{"formula": "(11-20) Mg2Ag3In surface", "sg": "#164", "case": "thickness t = 7.0 Å", "xc": "r2SCAN", "mean nearest-neighbour distance [Å]": 2.827, "z_max − z_min of the slab's atomic positions [Å]": 5.252, "shortest interatomic distance [Å]": 2.773}